DFT results

HfSi/InGaP2 (001) Schottky junction by r²SCAN => interface energy 0.631 J/m²
interface between Pd (111) and LaScO3 (100) (orthorhombic perovskite type) by r2SCAN+rVV10 => spacing 1.95 Å
MgSc2S4 (110)/Si3Ge (112) [diamond structure (110)] by r2SCAN+rVV10 with HSE06 band edges => valence offset (film less substrate) -2.10 eV, conduction offset (film less substrate) -0.316 eV
Fm-3m Al(111) on P21/c Ba2Bi2O5(100) by r2SCAN+rVV10 (remark: this method failed a lab check: work of separation) => work of separation 1.14 J/m²
NaMgAs (001)/Sr3As4 (010) junction by r2SCAN+rVV10 => work of separation 0.446 J/m², shortest distance across 2.83 Å, interface dipole -0.589 eV
YNiBi (100)/Y2SiO5 (10-1) by r2SCAN+rVV10 with HSE06 band edges => valence offset (film less substrate) 5.09 eV, conduction offset (film less substrate) -1.25 eV
Pd7Se2 (001)/LaCuOS (001) by r2SCAN+rVV10 with HSE06 band edges (remark: this method failed a lab check: a barrier's change between two metals on one substrate) => electron barrier 1.91 eV, hole barrier 0.949 eV
Al (111)/Cu2HgGeS4 (103) junction, fit 2 by r2SCAN+rVV10 => shortest distance across 2.33 Å, interface dipole -0.757 eV
Sr2Nb2O7 (010)/SnO2 (110), fit 2 by r2SCAN+rVV10 with HSE06 band edges => valence offset (film less substrate) 0.630 eV, conduction offset (film less substrate) 1.83 eV
Pmc21 AlInN2(110) [wurtzite (10-10)] on P4/nmm BiOI(001) by r2SCAN+rVV10 => work of separation 0.369 J/m², shortest distance across 3.09 Å, interface dipole 0.445 eV
AsTeSe2 [C2/c] by r2SCAN+D4 => volume 32.1 Å³ per atom
F-43m ZnSe(100) on Immm K2PtS2(011) by r2SCAN+rVV10 => work of separation 0.781 J/m², shortest distance across 2.38 Å, interface dipole 2.48 eV
TaSi2 (0001)/trigonal SiO2 (10-10) by r2SCAN+rVV10 with HSE06 band edges (remark: this method failed a lab check: a barrier's change between two metals on one substrate) => electron barrier 3.50 eV, hole barrier 4.37 eV
1L-MoSeTe/1L-WS2 by r2SCAN+rVV10 with HSE06 band edges => electron barrier from the lower sheet into the upper 0.353 eV
Pmmn Ag3Sn(100) on F-43m BAs(111)A, fit 2 by r2SCAN+rVV10 with HSE06 band edges (remark: this method failed a lab check: a barrier's change between two metals on one substrate) => electron barrier 1.30 eV, hole barrier 0.452 eV
LaRu2 (111)/Cu (111) junction, fit 3 by r2SCAN+rVV10 => work of separation 2.41 J/m², shortest distance across 2.53 Å, contact potential -2.16 eV
AgAlTe2 (101)/MnTe (11-20) junction by r2SCAN+rVV10 => work of separation 0.472 J/m², shortest distance across 2.83 Å, interface dipole -0.0878 eV
TiRu (110)/BaSb2O6 (10-11) junction by r2SCAN+rVV10 => shortest distance across 1.90 Å, interface dipole 0.280 eV
1L-Cu2WS4/1L-HfSSe by r2SCAN+rVV10 => binding energy 12.6 meV/Å², spacing 3.33 Å, interface dipole -0.0243 eV
Cu2ZnSnSe4 (100)/SrTiO3 (100) by r2SCAN+rVV10 with HSE06 band edges => valence offset (film less substrate) 1.12 eV, conduction offset (film less substrate) -1.45 eV
Pnma BaCu2Se2(101) on P-3m1 MgI2(0001) by r2SCAN+rVV10 with HSE06 band edges => valence offset (film less substrate) 2.10 eV, conduction offset (film less substrate) -0.346 eV
PdIn/InAlP2 (110) Schottky junction by r²SCAN => interface energy 0.757 J/m²
PtSn (10-11)/MnO (100) junction by r2SCAN+rVV10 (remark: this method failed a lab check: work of separation) => work of separation 1.38 J/m²
BaHI (001)/CuGaSe2 (110) by r2SCAN+rVV10 with HSE06 band edges => valence offset (film less substrate) -0.593 eV, conduction offset (film less substrate) 1.54 eV